Computed values

- W₆ReMo in P2/m, 2/2 superlattice: PW91 energy of formation 0.02 eV/atom
- ordered Mg₀.₅Cd₀.₅O in P4̄m2: PBE mean electron mass 0.22 m_e
- GaP (gallium phosphide): PBE hole mass (harmonic mean over directions) 0.196 m_e; vs measured: hole mass 0.67 m_e (sphalerite)
- SnPbZrRuO₆ in R3m, 1/1 superlattice: MACE-MPA-0 (machine-learned potential) volume 14.0 Å³/atom